Q: What does LDA give for 4H-zinc sulphide (+1.6% biaxial strain in (0001), no Poisson relaxation)?
A: The energy relative to the unstrained cell is 5.974 meV/atom and the mean in-plane stress, positive in tension is 3.080 GPa.

Q: What does PET-MAD-S 1.6 (machine-learned potential) give for CsTe2O6 [R-3m] (+2% biaxial strain in the (11-20) plane) (remark: doubtful)?
A: The energy relative to the unstrained cell is 9.702 meV/atom and the mean in-plane stress, positive in tension is 4.729 GPa.